Simulation summary

DFT (LDA) run on Sn2Pd3Mg2 (R3m), neutral tin vacancy (11-fold site), 28-atom cell, from the pure elements (remark: doubtful: it includes the strain energy of another functional's geometry) finished: formation energy E_f = 2.44 eV
rVV10 run on Ga3In5Se7S (P1), neutral interstitial indium, 32-atom cell, from the pure elements (remark: doubtful) finished: formation energy E_f = 1.06 eV
SOGGA run on Zn2MgSrGe2 (P-3m1), neutral magnesium-on-germanium antisite, 24-atom cell, from the pure elements finished: formation energy E_f = 1.43 eV
PET-OMat-S (machine-learned potential) run on GaNiFe6N2 (Fm-3m), neutral nickel vacancy, 40-atom cell, from the pure elements finished: formation energy E_f = 1.25 eV